Computed values

tetragonal InGa2N3 (I-4m2, #119), under uniaxial strain of -1.5% in the [001] direction by GFN1-xTB (tight binding) => E_strain 0.786 meV atom⁻¹, uniaxial stress σ (positive in tension) -1.199 GPa
hexagonal KAgF2 (P63/mmc, #194), +1.5% biaxial strain parallel to (11-20) by vdW-DF-cx => E_strain 1.377 meV atom⁻¹, average in-plane stress (tensile positive) 0.903 GPa
cubic CuBC4N4 (P-43m, #215), -2.4% biaxial strain parallel to (111) by LDA => E_strain 2.427 meV atom⁻¹, average in-plane stress (tensile positive) -0.813 GPa
Pb3CdSe4 (C2/m), -2.25% biaxial strain in the (010) plane by r²SCAN => E_strain 8.022 meV atom⁻¹, average in-plane stress (tensile positive) -2.112 GPa
tetragonal MgZn4SSe4 (I-4m2, #119), under uniaxial strain of +1% in the [001] direction by vdW-DF3-opt2 => E_strain 0.238 meV atom⁻¹, uniaxial stress σ (positive in tension) 0.451 GPa
cubic Mg2SiO4 (Fd-3m, #227), under biaxial strain of -3.6% in the (001) plane, other dimensions fixed by r²SCAN => E_strain 38.68 meV atom⁻¹, average in-plane stress (tensile positive) -20.09 GPa
rhombohedral Al4C3, under uniaxial strain of +1.2% in the [11-20] direction by PET-OMAD-S (machine-learned potential) => E_strain 1.268 meV atom⁻¹, uniaxial stress σ (positive in tension) 2.928 GPa
CaTiF6 (Fm-3m), +2% uniaxial strain along [110] by r²SCAN => E_strain 0.752 meV atom⁻¹, uniaxial stress σ (positive in tension) 0.706 GPa
trigonal BaZnO2 (P3121, #152), under uniaxial strain of -3.6% in the [0001] direction by PBEsol => E_strain 5.941 meV atom⁻¹, uniaxial stress σ (positive in tension) -3.216 GPa
trigonal Zn2STe (P3m1, #156), +2.4% biaxial strain parallel to (11-20) by Stillinger-Weber (force field) => E_strain 11.99 meV atom⁻¹, average in-plane stress (tensile positive) 3.178 GPa
ScAlN2 (R-3m), -2.4% uniaxial strain along [11-20], other dimensions held by WC => E_strain 8.811 meV atom⁻¹, uniaxial stress σ (positive in tension) -12.35 GPa
Ruddlesden-Popper Sr2TiO4, applied [110]–[001] shear of +1.2% by vdW-DF-cx => E_strain 0.434 meV atom⁻¹, shearing stress 0.852 GPa
tetragonal Ga4BAs5 (I-4m2, #119), +2% [100] uniaxial strain, lateral dimensions fixed by CHGNet 0.3.0 (machine-learned potential) => E_strain 1.284 meV atom⁻¹, uniaxial stress σ (positive in tension) 0.928 GPa
monoclinic Ag3As11 (Cm, #8), +1% biaxial strain parallel to (001) by PBEsol => E_strain 1.088 meV atom⁻¹
tetragonal BeHgS2 (P-4m2, #115), under uniaxial strain of -1.5% in the [001] direction by LDA => E_strain 0.901 meV atom⁻¹, uniaxial stress σ (positive in tension) -0.977 GPa
tetragonal AgInTe2 (I-42m, #121), +1% biaxial strain parallel to (110) by r²SCAN => E_strain 1.008 meV atom⁻¹, average in-plane stress (tensile positive) 0.449 GPa